DFT results

| compound | space group | theory | vibrational free energy F_vib at T = 50 K [meV per atom] | vibrational free energy F_vib at T = 100 K [meV per atom] | vibrational free energy F_vib at T = 200 K [meV per atom] | vibrational free energy F_vib at T = 298 K [meV per atom] | vibrational free energy F_vib at T = 600 K [meV per atom] | vibrational free energy F_vib at T = 1000 K [meV per atom] |
|---|---|---|---|---|---|---|---|---|
| AgCrTeO6 | Cc | DFT-r2SCAN | 70 | 69 | 60 | 44 | -39 | -203 |
| AgSeO4 | C2/c | DFT-r2SCAN | 67 | 64 | 51 | 30 | -69 | -255 |
| La3AgSiS7 | P63 | DFT-r2SCAN | 38 | 34 | 17 | -11 | -136 | -361 |
| Hg3CdS4 | Pmn21 | r2SCAN+rVV10 | 26 | 18 | -11 | -50 | -214 | -489 |
| hexagonal La(OH)3 | - | DFT-r2SCAN | 155 | 154 | 146 | 131 | 55 | -95 |
| TaMnP | Pnma | DFT-r2SCAN | 44 | 42 | 29 | 7 | -103 | -306 |
| Ta2O5 | Pmmn | DFT-r2SCAN | 68 | 67 | 57 | 40 | -49 | -221 |
| Na2AlSi3O8(OH) | P-1 | DFT-r2SCAN | 101 | 100 | 93 | 79 | 8 | -136 |
| szmikite (MnSO4·H2O) | - | r2SCAN+U | 138 | 136 | 128 | 114 | 44 | -95 |
| InGa3N4 | Cm | DFT-r2SCAN | 73 | 72 | 64 | 49 | -31 | -192 |
| Ba5Re3O15Cl | P63cm | DFT-r2SCAN | 60 | 56 | 41 | 18 | -91 | -291 |
| MgZn3S4 | I-42m | DFT-r2SCAN | 41 | 38 | 23 | -1 | -118 | -331 |
| YPS4 | P-1 | r2SCAN+rVV10 | 48 | 45 | 30 | 7 | -105 | -311 |
| Be2Ge2As3P | C2 | DFT-r2SCAN | 52 | 50 | 38 | 17 | -86 | -279 |
| CaCu5-type SrCu5 | P6/mmm | DFT-r2SCAN | 26 | 21 | 0.0 | -33 | -177 | -428 |
| Gd2SCl4 | C2/c | DFT-r2SCAN | 29 | 24 | 3 | -29 | -169 | -416 |
| α-spodumene (LiAlSi2O6) | - | DFT-r2SCAN | 95 | 95 | 90 | 79 | 16 | -118 |
| Bi2MgSnO6 | R3 | DFT-r2SCAN | 57 | 55 | 43 | 23 | -75 | -263 |
| BaBi2F12 | P-1 | r2SCAN+rVV10 | 47 | 44 | 28 | 3 | -113 | -325 |
| RbGdW2O8 | C2/c | DFT-r2SCAN | 67 | 65 | 53 | 34 | -59 | -238 |
| Sm2MnTiO6 | P21/c | r2SCAN+U | 59 | 58 | 47 | 30 | -63 | -242 |
| ZnSiN2 | I-42d | DFT-r2SCAN | 93 | 93 | 87 | 76 | 12 | -124 |
| V2F7 | C2/c | r2SCAN+U | 57 | 55 | 43 | 23 | -77 | -266 |
| SrZr4(PO4)6 | R-3 | DFT-r2SCAN | 90 | 88 | 79 | 64 | -14 | -169 |